First-principles data

Compound  Method  Remark  ΔE for moving the solute from its most stable bulk Ru site to the segregation site (negative = downhill) [eV]
N diffusion along the Σ13 (31-40)[0001] symmetric tilt grain boundary in hcp Ru  r2SCAN  this method missed its lab check  -1.52